DFT results

Within r2SCAN, MoAlGe (#153) is found to have a lowest optical phonon frequency at Γ (imaginary shown as negative) of 97.70 cm-1.

TaWRu4Rh2 (P4/mmm) was studied in HSE12s, where its DOS near E_F (about ±0.2 eV) equals 0.643 states/eV per atom.

Within r2SCANh+SOC, Pb3MgSe2Te2 (R3m) is found to have a volume per atom of 30.2 Å3/atom.

YInF4 (C2/c) was studied in r2SCAN, where its volume per atom equals 18.4 Å3/atom.